Simulation summary

Within HSE06, Hf3ZrPd4Ge4 (Cm) (+1% uniaxial strain along [100], other dimensions held) is found to have a density of states within about 0.4 eV of the Fermi level of 0.205 states/eV per atom.
Mo2Ru7Co3 (Pm) was studied in r2SCAN+rVV10, where its density of states within about 0.4 eV of the Fermi level equals 0.889 states/eV per atom, its spin polarisation near the Fermi level equals -9.35 % and its largest spin moment on one atom equals 1.559 μB.
Ba2SrCu3As3 (R32) (R32 order with 58% unlike pairs) was studied in r2SCAN, where its density of states within about 0.4 eV of the Fermi level equals 0.220 states/eV per atom and its energy relative to the R32 order with 67% unlike pairs equals -1.613 meV/atom.
Sr12Ag2TlIn (Cmmm) was studied in optB88-vdW, where its density of states within about 0.4 eV of the Fermi level equals 0.910 states/eV per atom.
Within LDA, HfSnSe2Te2 (Pm) (-3% biaxial strain in the (001) plane, other dimensions held) is found to have a density of states within about 0.4 eV of the Fermi level of 0.312 states/eV per atom.
Ti5NbFe6 (Immm) was studied in PBEsol, where its density of states within about 0.4 eV of the Fermi level equals 0.781 states/eV per atom, its spin polarisation near the Fermi level equals 10.15 % and its largest spin moment on one atom equals 0.129 μB.
Pt10PbGe (Pmmm) (on the lattice of Pt10SnPb) was studied in LDA, where its density of states within about 0.4 eV of the Fermi level equals 0.874 states/eV per atom.
Nb3Ti4Ge4 (Immm) (on the lattice of Nb3Co4Ge4) was studied in r2SCAN, where its density of states within about 0.4 eV of the Fermi level equals 0.552 states/eV per atom.
Within r2SCAN, In8N4P2SbAs (Cm) is found to have a density of states within about 0.4 eV of the Fermi level of 0.113 states/eV per atom.
NbO2 (Pa-3) was studied in SOGGA11, where its density of states within about 0.4 eV of the Fermi level equals 0.781 states/eV per atom.
Within rev-vdW-DF2, Ge3Ga2Te6 (R-3m) is found to have a density of states within about 0.4 eV of the Fermi level of 0.415 states/eV per atom.
Within PBEsol, La4CoPdSn8 (Cm) is found to have a density of states within about 0.4 eV of the Fermi level of 0.574 states/eV per atom.
ZrNbSi4C6 (Pmm2) was studied in mTASK, where its density of states within about 0.4 eV of the Fermi level equals 0.159 states/eV per atom.
Within PBEsol, EuRu4Sb12 (Im-3) is found to have a density of states within about 0.4 eV of the Fermi level of 0.825 states/eV per atom, a spin polarisation near the Fermi level of 33.22 % and a largest spin moment on one atom of 6.541 μB.
CoGa2O6 (Pnnm) (no spin) was studied in r2SCAN, where its density of states within about 0.4 eV of the Fermi level equals 0.904 states/eV per atom and its energy relative to the ferromagnetic start equals 686.8 meV per Co atom.
Within PBEsol, Au2CuAlTe4 (Aem2) (at 0.5 GPa) is found to have a density of states within about 0.4 eV of the Fermi level of 0.509 states/eV per atom.